Task: estimate the HSE06 ΔSCF on r2SCAN+rVV10 geometries result for a surface Si atom (bonded to 3 Si, and to Al of the adsorbate; 0.2 Å below the adsorbate-free surface's top heavy atom) beside intact adsorbed AlMe2(OiPr) on bare Si(100) slab with p(2×2) dimer buckling (adsorbed at an areal density of 0.85/nm²) (remark: its lab check passed, but had no case like this; at best metastable, as a reacted form is lower).
Answer: Si 2p3/2 core ionization energy (relative to the vacuum level of the surface with no adsorbate, calibrated using one experimental peak) 103.89 eV and Si 2p3/2 binding energy shift relative to the substrate peak -0.40 eV

Task: estimate the HSE06 ΔSCF on r2SCAN+rVV10 geometries result for a surface Si atom (bonded to 3 O, and to F of the adsorbate; 1.8 Å below the adsorbate-free surface's top heavy atom) beside reacted PF5 (split into F4HOP (with OH from the slab, with no bond to the surface) and F (on Si)) on (101) face of alpha-cristobalite SiO2 carrying 4.9 hydroxyls per square nanometre as single silanols (adsorbed at an areal density of 0.61/nm²) (remark: its lab check passed, but had no case like this; other products may be lower).
Answer: Si 2p3/2 core ionization energy (relative to the vacuum level of the surface with no adsorbate, calibrated using one experimental peak) 109.13 eV and Si 2p3/2 binding energy shift relative to the substrate peak 0.43 eV

Task: estimate the RPBE ΔSCF on r2SCAN+rVV10 geometries result for a Si atom (bonded to 3 H and N) of intact adsorbed SiH3(NEt2) on clean CoSi2(111) surface with Si–Co–Si trilayer termination (adsorbed at an areal density of 0.91/nm²) (remark: its lab check passed, but had no case like this; at best metastable, as a reacted form is lower).
Answer: Si 2p3/2 core-level binding energy relative to EF (calibrated against one experimental peak) 101.18 eV and Si 2p3/2 binding energy shift relative to the substrate peak 1.68 eV

Task: estimate the r2SCAN ΔSCF on r2SCAN+rVV10 geometries result for a surface Si atom (bonded to 4 Ni and Si, and to C of the adsorbate; level with the adsorbate-free surface's top heavy atom; one of 2 alike) beside reacted hexafluorobutadiene (split into C4F5 (on Ni and Si) and F (on Si)) on NiSi(010) (clean surface, Pnma indexing, b = shortest axis) (adsorbed at an areal density of 0.89/nm²) (remark: its lab check passed, but had no case like this; the thin slab distorts; the surface is metastable, as it has a lower form; other products may be lower).
Answer: Si 2p3/2 core-level binding energy relative to EF (calibrated against one experimental peak) 99.08 eV, Si 2p3/2 binding energy shift relative to the substrate peak -0.49 eV, Si 2p3/2 XPS shift due to initial-state effects, measured from the substrate's own peak -0.50 eV and final-state (screening) contribution to the Si 2p3/2 binding energy shift from the substrate line 0.01 eV